{"formula": "Ti4Ni4In2BiSb", "sg": "I-4", "xc": "r²SCAN", "remark": "without LO-TO splitting", "highest Γ-point phonon frequency [1/cm]": 261}